We ran r2SCAN meta-GGA on YPt2GaAl (I-4m2) and found that its stiffness coefficient c11 is 136 GPa, its stiffness coefficient c12 is 132 GPa, its stiffness coefficient c13 is 129 GPa, its stiffness coefficient c33 is 185 GPa, its stiffness coefficient c44 is 40.1 GPa and its stiffness coefficient c66 is 39.7 GPa.